DFT results

Within scalar-relativistic Hartree-Fock, an isolated pair of neutral S and Rb atoms (lowest electronic state found, head-on collision, by centre-of-mass energy) (remark: not checked against measurements) is found to have a distance of closest approach (at 1000 eV) of 0.528 Å and a distance of closest approach (at 3000 eV) of 0.351 Å.

Within scalar-relativistic CCSD(T), an isolated pair of neutral Be and Te atoms (lowest electronic state found, head-on collision, by centre-of-mass energy) (remark: not checked against measurements) is found to have a distance of closest approach (at 1 eV) of 1.627 Å, a distance of closest approach (at 3 eV) of 1.537 Å, a distance of closest approach (at 10 eV) of 1.352 Å, a distance of closest approach (at 30 eV) of 1.102 Å, a distance of closest approach (at 100 eV) of 0.811 Å and a distance of closest approach (at 300 eV) of 0.589 Å.

an isolated neutral Be–Ne atom pair (lowest state found, impact parameter b = 0, vs. E<sub>cm</sub>) was studied in scalar-relativistic LDA (remark: not checked against measurements), where its distance of closest approach (at 1000 eV) equals 0.1993 Å and its distance of closest approach (at 3000 eV) equals 0.1051 Å.

Within scalar-relativistic MP2, an isolated pair of neutral F and Ga atoms (lowest electronic state found, head-on collision, by centre-of-mass energy) (remark: not checked against measurements) is found to have a distance of closest approach (at 1 eV) of 1.288 Å, a distance of closest approach (at 3 eV) of 1.251 Å, a distance of closest approach (at 10 eV) of 1.161 Å, a distance of closest approach (at 30 eV) of 1.022 Å, a distance of closest approach (at 100 eV) of 0.821 Å and a distance of closest approach (at 300 eV) of 0.604 Å.

Within scalar-relativistic r2SCAN, an isolated neutral Na–Xe atom pair (lowest state found, impact parameter b = 0, vs. E<sub>cm</sub>) (remark: not checked against measurements) is found to have a distance of closest approach (at 1000 eV) of 0.524 Å.

Within scalar-relativistic r2SCAN, an isolated neutral Sr–Tc atom pair (lowest state found, impact parameter b = 0, vs. E<sub>cm</sub>) (remark: not checked against measurements) is found to have a distance of closest approach (at 1000 eV) of 0.656 Å and a distance of closest approach (at 3000 eV) of 0.4675 Å.

an isolated neutral He–Si atom pair (lowest state found, impact parameter b = 0, vs. E<sub>cm</sub>) was studied in scalar-relativistic ωB97M-V (remark: not checked against measurements), where its distance of closest approach (at 1 eV) equals 1.550 Å, its distance of closest approach (at 3 eV) equals 1.248 Å, its distance of closest approach (at 10 eV) equals 0.975 Å, its distance of closest approach (at 30 eV) equals 0.754 Å, its distance of closest approach (at 100 eV) equals 0.522 Å and its distance of closest approach (at 300 eV) equals 0.3162 Å.

an isolated neutral W–Hg atom pair (lowest state found, impact parameter b = 0, vs. E<sub>cm</sub>) was studied in scalar-relativistic LDA (remark: not checked against measurements; lacks spin-orbit coupling, which matters here), where its distance of closest approach (at 1 eV) equals 2.182 Å, its distance of closest approach (at 3 eV) equals 2.038 Å, its distance of closest approach (at 10 eV) equals 1.798 Å, its distance of closest approach (at 30 eV) equals 1.546 Å and its distance of closest approach (at 100 eV) equals 1.261 Å.